First-principles data

Task: estimate the RPBE on rescaled rev-vdW-DF2 geometries result for subsurface F interstitial at the Al-terminated θ-CuAl2(001) surface (least strongly bound atom of the F adlayer (5.5 nm⁻², 4 per cell), lowest-energy site at a depth of 2.15 to 5 Å, other adatoms remaining on the surface) (remark: the same calculation in rev-vdW-DF2 missed its lab check on pure metals).
Answer: relative energy vs. surface F 1.68 eV

Q: What does RPBE on rescaled rev-vdW-DF2 geometries give for interstitial fluorine just below the silicon-terminated (111) surface of CoSi2 (least strongly bound atom of the F adlayer (4.0 nm⁻², 2 per cell), lowest-energy site at a depth of 2.58 to 5.16 Å, other adatoms remaining on the surface) (remark: the same calculation in rev-vdW-DF2 missed its lab check on pure metals; the thin clean slab is slightly more stable with its upper planes slid; a whole plane shifted sideways, so it may depend on the slab's size)?
A: The relative energy vs. surface F is 4.02 eV.

Q: What does RPBE on rescaled rev-vdW-DF2 geometries give for subsurface interstitial F under the Al/Sc-terminated Al3Sc(111) surface (the most weakly bound atom of an adsorbed layer of 4.6 F atoms/nm² (4 per cell), with the others left on the surface, most stable site 2.15 to 4.3 Å deep) (remark: the same calculation in rev-vdW-DF2 missed its lab check on pure metals)?
A: The relative energy vs. surface F is 2.38 eV.